First-principles data

system with formula (HF)2(HBr)(NH2F) / B3LYP-D3(BJ) / largest H-F stretch 7.21 pm